Calculations on Rb2MoWBr12 [R-3m] with PBEsol (remark: doubtful: the cells may be in different spin or electronic states, so their differences needn't come from the stated change) yield an alloy formation enthalpy from the R-3m parent compounds RbWBr6 and RbMoBr6 of -10.23 meV per atom.